Within r²SCAN, the 14 non-hydroxyl O atoms (those within 4 Å of the defect) at interstitial H (charge +1; as a hydroxyl; nearest metals In at 2.7 Å, In at 2.7 Å, Ga at 2.8 Å, In at 2.8 Å and In at 2.9 Å) in a-InGaO (In:Ga = 1:1) (remark: not checked against measurements; a learned potential made the glass; includes a lasting rearrangement of the glass; without the cell's charged background, about 0.2 eV higher per unit of positive charge) is found to have an average defect-induced change in the initial-state O 1s binding energy of the same atoms of 0.11 eV.

Within r²SCAN, the 13 O atoms (those within 4 Å of the defect) at an O vacancy (charge 0; the missing O was bonded to 2 In and 1 Zn; nearest metals In at 1.6 Å, In at 1.9 Å, Zn at 3.4 Å, Zn at 3.4 Å and Zn at 3.5 Å) in low-density amorphous InGaZnO4 (5.53 g/cm³) (remark: not checked against measurements; a learned potential made the glass) is found to have an average defect-induced change in the initial-state O 1s binding energy of the same atoms of 0.11 eV.

Within r²SCAN, the 12 O atoms (those within 4 Å of the defect) at an O vacancy (charge +2; the missing O was bonded to 3 In; nearest metals In at 2.3 Å, In at 2.5 Å, In at 2.6 Å, In at 2.6 Å and Ga at 3.5 Å) in a-InGaO (In:Ga = 3:1) (remark: not checked against measurements; a learned potential made the glass; without the cell's charged background, about 0.2 eV higher per unit of positive charge) is found to have an average defect-induced change in the initial-state O 1s binding energy of the same atoms of 0.09 eV.

Within r²SCAN, the 12 non-hydroxyl O atoms (those within 4 Å of the defect) at interstitial H (charge +1; as a hydroxyl; nearest metals In at 2.6 Å, In at 2.6 Å, Ga at 2.7 Å, In at 3.1 Å and Zn at 3.2 Å) in amorphous In-Ga-Zn oxide (In:Ga:Zn = 10:1:1) (remark: not checked against measurements; a learned potential made the glass; without the cell's charged background, about 0.2 eV higher per unit of positive charge) is found to have an average defect-induced change in the initial-state O 1s binding energy of the same atoms of 0.07 eV.

The 11 non-hydroxyl O atoms (those within 4 Å of the defect) at interstitial H (charge -1; as a hydroxyl; nearest metals Ga at 2.6 Å, In at 2.6 Å, Ga at 2.6 Å, In at 2.7 Å and Ga at 3.1 Å) in amorphous In-Ga-Zn oxide (In:Ga:Zn = 2:2:1) was studied in r²SCAN (remark: not checked against measurements; a learned potential made the glass; it may ionize in a larger cell; metals trap two of the electrons, and in HSE06 such forms are almost never as stable as charge +1; without the cell's charged background, about 0.2 eV higher per unit of positive charge), where its average defect-induced change in the initial-state O 1s binding energy of the same atoms equals 0.06 eV.

The 96 O atoms in a-In–Ga–Zn–O with cation ratio In:Ga:Zn = 5:1:3 (defect-free, quenched sample 3) was studied in r²SCAN (remark: not checked against measurements; a learned potential made the glass), where its mean initial-state O 1s core-level shift (CLS) of the 3 sites with 1 Ga and 2 Zn nearest neighbours, relative to the mean binding energy of all O sites equals -0.21 eV, its mean initial-state O 1s core-level shift (CLS) of the 7 sites with 2 In and 1 Ga nearest neighbours, relative to the mean binding energy of all O sites equals -0.10 eV, its initial-state ⟨ΔE_B⟩ for O 1s (9 sites coordinated by 2 In, 1 Ga and 1 Zn, relative to ⟨E_B⟩ of all O sites) equals 0.13 eV, its mean initial-state O 1s core-level shift (CLS) of the 4 sites with 2 In and 1 Zn nearest neighbours, relative to the mean binding energy of all O sites equals -0.20 eV, its mean initial-state O 1s core-level shift (CLS) of the 14 sites with 2 In and 2 Zn nearest neighbours, relative to the mean binding energy of all O sites equals 0.08 eV and its initial-state contribution to the oxygen 1s binding-energy shift, averaged over the 9 atoms bonded to 3 In and referenced to the average of all oxygen atoms equals -0.37 eV.

The model's 11 O atoms bonded to two Al and one Hf in the amorphous Al2O3 in a stack of all-amorphous HfO2-on-Al2O3 stack was studied in PBEsol on HSE06 geometries (remark: atoms' shifts narrowly missed their lab check; one small model of the interface; the band offset between the layers probably has the wrong sign), where its site-averaged O 1s XPS binding energy shift from the mean peak position inside the amorphous HfO2 (initial-state approximation) equals 0.11 eV, its min ΔE_B(O 1s, initial state) relative to the amorphous HfO2 interior mean equals -0.45 eV and its highest O 1s core-level BE shift excluding final-state effects, referenced to the mean line inside the amorphous HfO2 equals 0.56 eV.

Within r²SCAN, the 99 O atoms in amorphous In-Ga-Zn oxide (In:Ga:Zn = 2:1:1) (defect-free, quenched sample 4) (remark: not checked against measurements; a learned potential made the glass) is found to have an initial-state contribution to the oxygen 1s binding-energy shift, averaged over the 7 atoms bonded to 3 In and referenced to the average of all oxygen atoms of -0.29 eV, a mean initial-state O 1s core-level shift (CLS) of the 8 sites with 3 In and 1 Ga nearest neighbours, relative to the mean binding energy of all O sites of 0.03 eV, a mean initial-state O 1s core-level shift (CLS) of the 5 sites with 3 In and 1 Zn nearest neighbours, relative to the mean binding energy of all O sites of -0.04 eV, an initial-state contribution to the oxygen 1s binding-energy shift, averaged over the 7 atoms bonded to 4 In and referenced to the average of all oxygen atoms of -0.02 eV, a mean initial-state O 1s core-level shift (CLS) of the 6 sites with 1 In and 2 Ga nearest neighbours, relative to the mean binding energy of all O sites of -0.12 eV and an initial-state ⟨ΔE_B⟩ for O 1s (3 sites coordinated by 1 In, 2 Ga and 1 Zn, relative to ⟨E_B⟩ of all O sites) of 0.68 eV.

The 11 non-hydroxyl O atoms (those within 4 Å of the defect) at interstitial H (charge +1; as a hydroxyl; nearest metals Zn at 2.5 Å, In at 2.6 Å, In at 2.7 Å, In at 3.1 Å and Ga at 3.2 Å) in a-In–Ga–Zn–O with cation ratio In:Ga:Zn = 5:1:6 was studied in r²SCAN (remark: not checked against measurements; a learned potential made the glass; without the cell's charged background, about 0.2 eV higher per unit of positive charge), where its average defect-induced change in the initial-state O 1s binding energy of the same atoms equals 0.08 eV.

The 13 O atoms (those within 4 Å of the defect) at an O vacancy (charge +2; the missing O was bonded to 2 In, 1 Ga and 1 Zn; nearest metals Zn at 2.0 Å, In at 2.3 Å, In at 2.4 Å, Ga at 2.5 Å and Ga at 2.7 Å) in a-In–Ga–Zn–O with cation ratio In:Ga:Zn = 4:2:3 was studied in r²SCAN (remark: not checked against measurements; a learned potential made the glass; without the cell's charged background, about 0.2 eV higher per unit of positive charge), where its average defect-induced change in the initial-state O 1s binding energy of the same atoms equals 0.20 eV.

Within PBEsol on HSE06 geometries, the model's 62 O atoms bonded to two Si in the amorphous SiO2 in a stack of interface model of monoclinic ZrO2(001) on a-SiO2 (remark: atoms' shifts narrowly missed their lab check; one small model of the interface; includes this model's interface dipole) is found to have a mean initial-state O 1s binding-energy shift (relative to the mean line inside the monoclinic ZrO2) of 0.11 eV, a lowest initial-state O 1s binding-energy shift (relative to the mean line inside the monoclinic ZrO2) of -0.29 eV and a highest initial-state O 1s binding-energy shift (relative to the mean line inside the monoclinic ZrO2) of 0.70 eV.

The 13 non-hydroxyl O atoms (those within 4 Å of the defect) at interstitial H (charge -1; as a hydroxyl; nearest metals In at 2.3 Å, In at 2.7 Å, Zn at 2.8 Å, In at 2.8 Å and Zn at 3.0 Å) in amorphous In-Zn oxide (In:Zn = 1:1) was studied in r²SCAN (remark: not checked against measurements; a learned potential made the glass; it may ionize in a larger cell; metals trap two of the electrons, and in HSE06 such forms are almost never as stable as charge +1; includes a lasting rearrangement of the glass; without the cell's charged background, about 0.2 eV higher per unit of positive charge), where its average defect-induced change in the initial-state O 1s binding energy of the same atoms equals 0.01 eV.